Simulation summary

At the DFT (r2SCAN) level, the Ti_Cu-O_i pair in Cu (copper) (Fm-3m) (108-site supercell, pair separation 1.81 Å, 3 common host neighbors, O coordinated by 3 Cu) shows an excess relaxation volume of the pair over the two separated defects combined of 2.1 Å3, a largest displacement among the host lattice atoms of 0.39 angstrom, a partial charge on titanium from Bader analysis of 1.54 e, a closest Ti-Cu contact of 2.61 angstrom, a displacement of Ti from the ideal lattice site of 0.06 angstrom and a partial charge on oxygen from Bader analysis of -1.09 e.
According to DFT (r2SCAN), the Ti_Al-O_i pair in Al (aluminium) (Fm-3m) (separated by 4.33 Å, 1 host atom adjacent to both, 4 Al around O, 108-site supercell) has an excess relaxation volume of the pair over the two separated defects combined of 0.2 Å3, a largest displacement among the host lattice atoms of 0.16 angstrom, a partial charge on titanium from Bader analysis of 0.92 e, a closest Ti-Al contact of 2.72 angstrom, a displacement of Ti from the ideal lattice site of 0.01 angstrom and a partial charge on oxygen from Bader analysis of -1.86 e.